aqueous ligand substitution [TeO(OH)₅]⁻ + H₃PO₄ → [Te(HPO₄)(OH)₅]⁻ + H₂O, ligand, in any protonation state: phosphate / ωB97M-V/SMD//B3LYP-D4 with 12 explicit outer waters plus a DLPNO-CCSD(T) correction found without them (remark: not checked against measurements, and ωB97M-V/SMD's mean absolute error on binding constants is 1.8 log units) / log10 of the equilibrium constant at 25 °C 1.1
ligand substitution in aqueous medium ([NbO(OH)₃(H₂O)₂] + H⁺ + NO₃⁻ ⇄ [NbO(NO₃)(OH)₂(H₂O)₂] + H₂O), ligand, in any protonation state: nitrate / r²SCAN-D4/SMD//B3LYP-D4 with 12 explicit outer waters (remark: not checked against measurements, and ωB97M-V/SMD's mean absolute error on binding constants is 1.8 log units) / log10 of the equilibrium constant at 25 °C 1.1
aqueous ligand substitution [MoO₂(HPO₄)(OH)(H₂O)₂]⁻ + H₃PO₄ → [MoO₂(H₂PO₄)₂(OH)(H₂O)]⁻ + H₂O, ligand, in any protonation state: phosphate / PBE0-D3(BJ)/SMD//B3LYP-D4 with 12 explicit outer waters (remark: not checked against measurements, and ωB97M-V/SMD's mean absolute error on binding constants is 1.8 log units) / log10 of the equilibrium constant at 25 °C -2.1
formation of [MoO₂(H₂PO₄)(OH)(H₂O)₂] from [MoO₂(OH)₂(H₂O)] and H₃PO₄ in aqueous solution, ligand, in any protonation state: phosphate / ωB97M-V/SMD//B3LYP-D4 with 12 explicit outer waters (remark: not checked against measurements, and ωB97M-V/SMD's mean absolute error on binding constants is 1.8 log units) / log10 of the equilibrium constant at 25 °C 2.9 / standard Gibbs energy of reaction at 25 °C -16.4 kJ/mol
aqueous equilibrium [MoO2F2(OH)]⁻ + HF ⇌ [MoO2F3(H2O)]⁻ / PBE0-D3(BJ)/SMD//B3LYP-D4 with no outer waters (remark: not checked against measurements, and ωB97M-V/SMD's mean absolute error on binding constants is 8.1 log units) / log10 of the equilibrium constant at 25 °C 4.6
[GeF(OH)₅]²⁻ + HF ⇌ [GeF₂(OH)₄]²⁻ + H₂O in water / PBE0-D3(BJ)/SMD//B3LYP-D4 with no outer waters (remark: not checked against measurements, and ωB97M-V/SMD's mean absolute error on binding constants is 8.1 log units) / log10 of the equilibrium constant at 25 °C 10.8
the aqueous equilibrium [WO3(OH)]⁻ + C2H2O4 ⇌ [WO2(C2O4)(OH)(H2O)]⁻, ligand, in any protonation state: oxalate / LC-ωPBE-D3(BJ)/SMD//B3LYP-D4 with no outer waters (remark: not checked against measurements, and ωB97M-V/SMD's mean absolute error on binding constants is 8.1 log units) / log10 of the equilibrium constant at 25 °C 10.6
complexation of [As(OH)₃] by Cl⁻ in water that consumes H⁺ and yields [AsCl(OH)₂] plus H₂O / r²SCAN-D4/SMD//B3LYP-D4 with no outer waters and a literature proton hydration energy (remark: not checked against measurements, and ωB97M-V/SMD's mean absolute error on binding constants is 8.1 log units) / log10 of the equilibrium constant at 25 °C 3.9